{"compound": "SiBrCl", "space_group": "P21/m", "method": "the Bethe-Salpeter equation (on r2SCAN's bands)", "S1 exciton binding energy (BSE) [eV]": 1.015, "first bright exciton energy above S1 [meV]": 0.000, "total oscillator strength of the lowest bright exciton [per nm³]": 1.19, "oscillator strength of the first bright exciton along its strongest polarization direction [per nm³]": 3.6, "ΔEST [meV]": 196.1}
{"compound": "TiPN3", "space_group": "Cmc21", "method": "r²SCAN", "net magnetic moment μ [Bohr magnetons per atom]": 0.0}
{"compound": "Li2PdZn", "space_group": "F-43m", "system": "wavelength: 633, thickness: 10", "method": "PBE, for the best-conducting or the mean polarisation", "lowest plasmon resonance energy (max-conductivity or avg. polarization) [eV]": 6.77}
{"compound": "NaRuAs", "space_group": "P4/nmm", "method": "GGA-PBEsol", "phonon-limited electrical resistivity at 300 K in the lowest-resistivity direction [μΩ-cm]": 15.92, "ratio of the resistivity along the least conductive direction to that along the most conductive": 27.67, "phonon-limited electrical resistivity at 77 K from the Ziman formula [μΩ-cm]": 3.61, "phonon-limited (1/ρ)(dρ/dT) at T = 300 K [% per K]": 0.36, "Drude relaxation time at 300 K [fs]": 25.9, "PBEsol plasma energy [eV]": 2.84}